{"compound": "Hf2TiMoN4", "space_group": "R3m", "method": "PET-OMAD-S (machine-learned potential)", "lowest q = 0 optical phonon frequency ν_opt (minus sign if imaginary) [cm⁻¹]": 101.4}
{"compound": "ScInN2", "space_group": "P4/mmm", "system": "+1.5% uniaxial strain along [001], other dimensions held", "method": "PBE", "lowest q = 0 optical phonon frequency ν_opt (minus sign if imaginary) [cm⁻¹]": 142.2}
{"compound": "GaAl2Sb3", "space_group": "P3m1", "system": "(10-10) in-plane biaxial strain of +2.4%, no out-of-plane cell relaxation", "method": "PBEsol", "lowest q = 0 optical phonon frequency ν_opt (minus sign if imaginary) [cm⁻¹]": 44.46}
{"compound": "Sc4AlInN6", "space_group": "Pm", "method": "PBEsol", "lowest q = 0 optical phonon frequency ν_opt (minus sign if imaginary) [cm⁻¹]": 135.7}
{"compound": "PtNiSi", "space_group": "F-43m", "method": "PBE", "lowest q = 0 optical phonon frequency ν_opt (minus sign if imaginary) [cm⁻¹]": 173.4}
{"compound": "2H-CuGaO2", "space_group": "P63/mmc", "method": "PBEsol", "lowest q = 0 optical phonon frequency ν_opt (minus sign if imaginary) [cm⁻¹]": 54.29, "mean electronic dielectric constant ε∞": 5.932, "orientationally averaged refractive index in the long-wavelength limit": 2.436}
{"compound": "GeSi3", "space_group": "P-4m2", "system": "-4.5% biaxial strain in the (001) plane", "method": "PET-OMat-S (machine-learned potential)", "lowest q = 0 optical phonon frequency ν_opt (minus sign if imaginary) [cm⁻¹]": 114.2}
{"compound": "gamma-MoC", "method": "BLYP", "lowest q = 0 optical phonon frequency ν_opt (minus sign if imaginary) [cm⁻¹]": 472.9}
{"compound": "Pb2HfSnO6", "space_group": "I4/m", "method": "SevenNet-l3i5 (machine-learned potential)", "lowest q = 0 optical phonon frequency ν_opt (minus sign if imaginary) [cm⁻¹]": -73.74}
{"compound": "Rb3Cl2Br", "space_group": "P-3m1", "system": "lattice parameters set to Cs3Cl2Br values", "method": "PBE", "lowest q = 0 optical phonon frequency ν_opt (minus sign if imaginary) [cm⁻¹]": 28.23, "mean electronic dielectric constant ε∞": 2.476, "orientationally averaged refractive index in the long-wavelength limit": 1.573, "extraordinary minus ordinary refractive index": 0.003}
{"compound": "4H-Cu", "method": "LDA", "lowest q = 0 optical phonon frequency ν_opt (minus sign if imaginary) [cm⁻¹]": 88.21}
{"compound": "perovskite CsCdF3", "system": "under uniaxial strain of +1% in the [110] direction", "method": "PET-MAD-S 1.6+D3(BJ) (machine-learned potential)", "lowest q = 0 optical phonon frequency ν_opt (minus sign if imaginary) [cm⁻¹]": 81.25}
{"compound": "GaB5N4As2", "space_group": "P3m1", "method": "GFN1-xTB (tight binding)", "lowest q = 0 optical phonon frequency ν_opt (minus sign if imaginary) [cm⁻¹]": -30.69}
{"compound": "elpasolite Rb2NaFeF6", "method": "MACE-MPA-0 (machine-learned potential)", "lowest q = 0 optical phonon frequency ν_opt (minus sign if imaginary) [cm⁻¹]": 70.49}
{"compound": "CuAlSSe", "space_group": "Cc", "method": "PET-MAD-S 1.6+D3(BJ) (machine-learned potential)", "lowest q = 0 optical phonon frequency ν_opt (minus sign if imaginary) [cm⁻¹]": 64.58}
{"compound": "SnSe2", "system": "2D form", "method": "PBE", "lowest q = 0 optical phonon frequency ν_opt (minus sign if imaginary) [cm⁻¹]": 104.2}
{"compound": "wurtzite ZnTe", "method": "PBE", "lowest q = 0 optical phonon frequency ν_opt (minus sign if imaginary) [cm⁻¹]": 43.10}
{"compound": "inverse perovskite Ca3PbO", "method": "PBEsol", "lowest q = 0 optical phonon frequency ν_opt (minus sign if imaginary) [cm⁻¹]": 87.13}
{"compound": "SnSi4Ge5", "space_group": "Cm", "method": "PBE", "lowest q = 0 optical phonon frequency ν_opt (minus sign if imaginary) [cm⁻¹]": 55.99}
{"compound": "TiVMoN3", "space_group": "P3m1", "method": "SevenNet-0 (machine-learned potential)", "lowest q = 0 optical phonon frequency ν_opt (minus sign if imaginary) [cm⁻¹]": 80.08}
{"compound": "Ruddlesden-Popper Sr2TiO4", "space_group": "I4/mmm", "method": "PET-OMAD-S (machine-learned potential)", "lowest q = 0 optical phonon frequency ν_opt (minus sign if imaginary) [cm⁻¹]": 115.0}
{"compound": "K2S", "space_group": "Fm-3m", "method": "WC", "lowest q = 0 optical phonon frequency ν_opt (minus sign if imaginary) [cm⁻¹]": 126.8}
{"compound": "K2Sn2PSb", "space_group": "P3m1", "method": "PBE", "lowest q = 0 optical phonon frequency ν_opt (minus sign if imaginary) [cm⁻¹]": 35.57}
{"compound": "Sn3Si", "space_group": "P63mc", "method": "PET-OMat-S (machine-learned potential)", "lowest q = 0 optical phonon frequency ν_opt (minus sign if imaginary) [cm⁻¹]": 30.90}